Formula, Space group, measured, Functional, Remark, Formation energy [eV per atom]
intermetallic Sc2Fe3Ir, R-3m, -, HSE06 hybrid DFT, doubtful, -0.52
Mn3Mg2STe4, R3m, -, r2SCAN meta-GGA, not the ground state, -0.83
VSi2, Fm-3m, VSi2 (P6222): formation enthalpy = -30 kcal/mol (298 K), RPA@r²SCAN, -, 0.35
intermetallic Cu2In, Cmcm, "Cu2In (η, P63/mmc): formation enthalpy = -24 kJ/mol", HSE06 hybrid DFT, doubtful: it includes the strain energy of another functional's geometry, -0.04
RbY2TlS4 (rubidium yttrium thallium sulfide), P-6m2, -, HSE06 hybrid DFT, doubtful: it includes the strain energy of another functional's geometry, -1.85
LaPt2CuSi2 (lanthanum platinum copper silicide), P-3m1, -, MACE-MPA-0 (machine-learned potential), -, -0.85
AgInI4, I-4, -, PBEsol+D3, -, -0.79
K2LiAgThO4, Cm, -, HSE06 hybrid DFT, -, -2.02
Pb5CdSe6 (lead cadmium selenide), C2/m, -, PET-MAD-S 1.6 (machine-learned potential), -, -0.67
Ti2Cr2CN, Imma, -, HSE06 hybrid DFT, -, -0.61
LiTiRhPb, F-43m, -, BLYP, -, -0.40
intermetallic Ta3Ru, Immm, -, SCAN+rVV10, -, -0.30
Ca2PtGaN, P4/mmm, -, HSE06 hybrid DFT, -, -0.48
NbTiN (niobium titanium nitride), P31m, -, r²SCAN+rVV10, -, -1.35
intermetallic MnRh2Al, Fm-3m, -, OFR2, -, -0.70
LaInSeS, Pm, -, RPA@r²SCAN, -, -1.55
CsAgC2 (cesium silver carbide), P42/mmc, -, HSE06 hybrid DFT, doubtful: it includes the strain energy of another functional's geometry, 0.33
KRb3Br3ClF4, Amm2, -, DFT-LDA, doubtful: it includes the strain energy of another functional's geometry, -2.06
CsScSeTe, R3m, -, GGA-PBEsol, -, -1.39
Li2RhSb (lithium rhodium antimonide), F-43m, -, SCAN, -, -0.64
Cs2CoS2F, P-3m1, -, SOGGA11, -, -0.83
intermetallic BaRhAg2, R-3m, -, HSE06 hybrid DFT, -, -0.05
Cd2HgSTe2, P3m1, -, PBEsol+D3(BJ), -, -0.28
IrO3, R-3c, -, MS-PBEl, doubtful: it includes the strain energy of another functional's geometry, -0.34
Sc2WB6, P6/mmm, -, HSE06 hybrid DFT, doubtful: it includes the strain energy of another functional's geometry, -0.82
intermetallic ScPtGa, P-62m, -, HSE06 hybrid DFT, -, -1.23
BaGe2Sn3, P6/mmm, -, GGA-PBEsol, -, -0.21
K3NbSeTe3, R3m, -, r²SCAN+D3(BJ), doubtful: it includes the strain energy of another functional's geometry, -1.04
AgIn2PSe2, I-4m2, -, HSE06 hybrid DFT, -, -0.47
CsMg4P2As, P4/mmm, -, PET-MAD-S 1.6 (machine-learned potential), -, -0.82
CaZnAsH, R-3m, -, r2SCAN meta-GGA, -, -0.81
ZrSnO4 (zirconium tin oxide), Cmmm, -, DFT-LDA, doubtful: it includes the strain energy of another functional's geometry, -2.85